Computed values

Formula; Symmetry; Theory; DOS(E_F) [per eV per atom]
Al₃Cu₂CoZrHf₂; #38; r²SCAN; 0.63
Sn₂Au₂Ag; #71; r²SCAN; 0.38
LaYb3S6; P21/m; r2SCAN+rVV10; 0.47
Mn₂Ta₄Si₅; #72; r²SCAN; 0.38
Ga₂PtY; #63; r²SCAN; 0.35
ZnNi₂FeC; #123; r²SCAN; 0.35
Cu₁₁YSi; #12; r²SCAN; 0.34
GaPd₇P₂Te₂; #139; r²SCAN; 0.27
Bi₂InCa₃N; #71; r2SCAN+rVV10; 0.096
Ga₄AgIrSc₂; #38; r²SCAN; 0.39
Pd₁₃S₃; #227; r²SCAN; 0.72
Co₁₂Hf₂Si₇; #174; r²SCAN; 0.54
PdIr₄La₂Ge₃; #115; r²SCAN; 0.42
Pt₈CoW₂; #12; r²SCAN; 0.74
CuRh₅Ti₄; #123; r²SCAN; 0.69
Sr2Ni5Sn4; C2/m; r²SCAN; 0.46